Compound, Space group, Case, Theory, Remark, Result
iridium platinum nickel silicide (IrPtNi₂Si₄), "Pm, No. 6", -, RPBE, -, density of states within about 0.2 eV of the Fermi level 0.282 states/eV per atom
beryllium zinc bromide (Be₂ZnBr₆), "C222, No. 21", -, GGA-PBEsol, -, electron effective mass 0.41 m_e
Li₂SrGa₂ intermetallic, "I4/mmm, No. 139", -, PET-OMAD-S (machine-learned potential), -, volume 21.4 Å³/atom
Ga₂NP, "P3̄m1, No. 164", at p = 4.5 GPa, rVV10, -, volume 16.5 Å³/atom
lanthanum bismuth titanium oxide (LaBiTi₂O₆), "R32, No. 155", -, RPBE, -, volume 12.8 Å³/atom
GeSi3O8, C2/m, "+1% biaxial strain in the (100) plane, other dimensions held", GGA-PBE, -, electron effective mass 0.39 m_e
Cr3ZnN, Pm-3m, -, GGA-PBE, "doubtful: a missing or small moment may come from starting with too little spin, or none", density of states within about 0.4 eV of the Fermi level 1.113 states/eV per atom
yttrium scandium aluminum nitride (Y₂Sc₂AlN₅), "I4/mmm, No. 139", -, PET-OMAD-S (machine-learned potential), -, formation energy -1.73 eV/atom